Computed values

tetragonal Na₄MgTe₂BrCl [I4mm] was studied in r2SCAN meta-GGA (remark: doubtful: it includes the strain energy of another functional's geometry), where its enthalpy of mixing ΔH_mix from the I4/mmm end members Na₄MgTe₂Cl₂ and Na₄MgTe₂Br₂ equals -1.309 meV per atom.